We ran DFT-PBEsol on In₅N₆Sc (Cm, #8) (remark: doubtful: it includes the strain energy of another functional's geometry) and found that its ΔE_f is -0.3 eV per atom. When Co₂Fe₂NiPt (Amm2, #38) is calculated with DFT-PBE, the ΔE_f is 0.0 eV per atom.